PBEsol gives AlGaInN3 [P3m1] a bulk modulus B of 169 GPa.
PBE+D3(BJ) gives S4VW [P-6m2] an average volume per atom of 16.9 Å³/atom.
PBE predicts that La2Fe3AlSi [P21/c] has an average volume per atom of 20.3 Å³/atom.
PBEsol predicts that low-cristobalite AlO4P [C2221] has a theoretical minimum direct band gap of 5.535 eV.